Calculated properties

When tetragonal LaOCl (P4/nmm) (-3% (001) biaxial strain) is calculated with AM05, the calculated smallest direct gap is 3.922 eV.
When LiMnAs (P4/nmm) is calculated with r²SCAN, the calculated smallest direct gap is 0.909 eV.
When InI (Cmcm) (+1.6% strain along the [010] axis, no transverse cell relaxation) is calculated with HSE06@PBE, the calculated smallest direct gap is 1.828 eV.
We ran HSE06@PBE on a freestanding sheet of MoW3S2Se6 (biaxially strained in plane by +1%) and found that its calculated smallest direct gap is 2.019 eV.